formula, space group, system, method, remark, anisotropic component (A∥ − A_iso)/2 of the ⁹¹Zr hyperfine tensor [MHz]
HfO4Zr, Pc, "O-site N next to Hf-site Ti, polar orthorhombic phase, Hf and Zr in alternate (001) planes, charge 0, spin 1/2, on the O site with 2 Hf and 1 Zr at a mean 2.11 Å, about C1 symmetry, nucleus: Zr with 6 O at 2.02 to 2.27 Å and 1 N at 2.29 Å, 2.29 Å from the atom with the most spin", HSE06, hardly checked against measurements for such a metal; this charge is never the stable one; the isotropic part lacks core polarization, -0.57
monoclinic O2Zr, -, "O-site Cl next to Zr-site Mg, charge -2, spin 1/2, on the O site with 3 Zr at a mean 2.09 Å, about C1 symmetry, nucleus: Zr with 7 O at 2.07 to 2.27 Å, 3.18 Å from the atom with the most spin", r²SCAN on HSE06 geometries, "hardly checked against measurements for such a metal; the orbital term is left out, and may be large; the isotropic part lacks core polarization; in a test radical the isotropic part was over 25% off the all-electron value", -6.38